Calculated properties

With DFT (LDA), we obtain for AlN (P63/mmc) a hole mass (harmonic mean over directions) of 1.881 m_e. With GFN1-xTB (tight binding), we obtain for GeN4Si2 (Cc, No. 9) (-3% uniaxial strain parallel to [001]) (remark: doubtful) a hole mass (harmonic mean over directions) of 2.316 m_e. With DFT-PBE, we obtain for MgCdSn2O6 (R3) (+3.6% shear strain between [11-20] and [0001]) (remark: doubtful) a hole mass (harmonic mean over directions) of 2.399 m_e. With PBE+D3(BJ), we obtain for YTaCl8 (P2) (remark: doubtful) a hole mass (harmonic mean over directions) of 2.558 m_e. Calculations on AgF6InRb2 (Fm-3m, No. 225) with DFT-PBEsol (remark: doubtful) yield a hole mass (harmonic mean over directions) of 1.835 m_e. Calculations on FeNbP (F-43m, No. 216) with WC yield a hole mass (harmonic mean over directions) of 0.886 m_e. With optB88-vdW, we obtain for SrCaZr2O6 (P4/mmm) (remark: doubtful) a hole mass (harmonic mean over directions) of 1.297 m_e. With DFT (LDA), we obtain for Al3As2Sb (I-4m2, No. 119) a hole mass (harmonic mean over directions) of 0.215 m_e, a shear modulus (Hill average) of 38.45 GPa, a Young's modulus (Hill average) of 96.90 GPa, an elastic constant C11 of 126.6 GPa and an elastic constant C12 of 26.54 GPa. Experimentally, CSi (F-43m) has a hole mass of 0.45 m_e (3C). Calculations on beta-CSi with DFT-PBE yield a hole mass (harmonic mean over directions) of 0.492 m_e. Calculations on CsCl-type AuCs (-1.2% uniaxial strain parallel to [001]) with DFT-PBE yield a hole mass (harmonic mean over directions) of 0.227 m_e, an energy relative to the unstrained cell of 0.302 meV/atom and a uniaxial stress, positive in tension of -0.191 GPa. With DFT-PBE, we obtain for AlGaInLuO6 (Cm, No. 8) (+2.4% uniaxial strain parallel to [010]) (remark: doubtful) a hole mass (harmonic mean over directions) of 2.442 m_e. Calculations on a free-standing 2D crystal of InS with AM05 (remark: doubtful) yield a hole mass (harmonic mean over directions) of 4.898 m_e. With DFT-PBE, we obtain for AlB2P3 (P3m1, No. 156) (remark: doubtful: the gap is so narrow that the bands may be inverted) a hole mass (harmonic mean over directions) of 0.363 m_e. With GLLB-SC, we obtain for O8Si3Sn (C2/m, No. 12) (+0.5% equibiaxial strain in (100)) a hole mass (harmonic mean over directions) of 1.568 m_e. With DFT-PBE, we obtain for a free-standing 2D crystal of Ge2Sc2Se5 (under an in-plane biaxial strain of -1%) (remark: doubtful) a hole mass (harmonic mean over directions) of 0.473 m_e. With DFT-PBEsol, we obtain for HfO9Pb3Ti2 (P4/mmm, No. 123) a hole mass (harmonic mean over directions) of 0.419 m_e. With DFT-PBEsol, we obtain for theta-Al2O3 (+0.8% equibiaxial strain in (001)) (remark: doubtful) a hole mass (harmonic mean over directions) of 4.231 m_e. With DFT (LDA), we obtain for 2H-MoTe2 (P63/mmc) (+2.4% uniaxial strain along [1-100]) a hole mass (harmonic mean over directions) of 1.358 m_e, an energy relative to the unstrained cell of 5.172 meV/atom and a uniaxial stress, positive in tension of 2.882 GPa. Calculations on O4ScTa (Cmc21, No. 36) (at 5 gigapascals) with DFT (r2SCAN) (remark: doubtful) yield a hole mass (harmonic mean over directions) of 1.570 m_e. With DFT-PBE, we obtain for O6ScSr2Ta (P4/mmm, No. 123) (applied [110]–[001] shear of +5.4%) (remark: doubtful) a hole mass (harmonic mean over directions) of 1.501 m_e. Calculations on HfZrGeTiO8 (I-4) with DFT-PBEsol yield a hole mass (harmonic mean over directions) of 2.069 m_e, a shear modulus (Hill average) of 49.66 GPa, a Young's modulus (Hill average) of 138.6 GPa, an elastic constant C11 of 396.7 GPa and an elastic constant C12 of 183.7 GPa. With DFT-PBE, we obtain for CdP2 (I4122) a hole mass (harmonic mean over directions) of 0.544 m_e. With DFT (LDA), we obtain for a free-standing 2D crystal of HfS3Se3Sn2 a hole mass (harmonic mean over directions) of 0.208 m_e. Calculations on AlIn5N6 (P31m, No. 157) with DFT (r2SCAN) yield a hole mass (harmonic mean over directions) of 0.241 m_e, a shear modulus (Hill average) of 65.81 GPa, a Young's modulus (Hill average) of 172.4 GPa, an elastic constant C11 of 245.8 GPa and an elastic constant C12 of 114.3 GPa.